HSE06, on the structure from r²SCAN+rVV10 predicts that BaLa<sub>2</sub>S<sub>4</sub> (#122) has a HSE06 electronic dielectric constant of 6.27.